First-principles data

chalcopyrite zinc silicon phosphide (I-42d) by revPBE0 => calculated minimum direct band gap 2.720 eV; vs lab value: smallest direct gap 2.98 eV (chalcopyrite, A transition, pseudodirect material)
rhombohedral Al7As3Bi2P2 (R3m), +0.8% biaxial strain in the (0001) plane by r²SCAN (remark: doubtful: the gap is so narrow that the bands may be crossed or inverted) => calculated minimum direct band gap 0.202 eV
rhombohedral lithium azide (R-3m), +2.25% shear strain between [0001] and [1-100] by HSEsol => calculated minimum direct band gap 5.345 eV
orthorhombic C4H12Si (Pnma), at 4 GPa by r2SCAN+D3(BJ) => calculated minimum direct band gap 7.002 eV
orthorhombic CaCd3O4 (Cmmm), on the lattice of Sr3CaO4 by HSE => calculated minimum direct band gap 0.912 eV
triclinic CdMgO5Zn3 (P1), -1.2% uniaxial strain along [010] by HSE => calculated minimum direct band gap 2.420 eV, elastic strain energy 0.648 meV atom⁻¹, σ (uniaxial, tension positive) -1.256 GPa
trigonal ordered SnTe0.25S1.75 (P3m1), +3% biaxial strain in the (0001) plane by r2SCAN+D3(BJ) => calculated minimum direct band gap 1.253 eV
monoclinic CdHgS4Zn2 (Pm), on the lattice of CdHgZn2Se4 by HSE => calculated minimum direct band gap 1.561 eV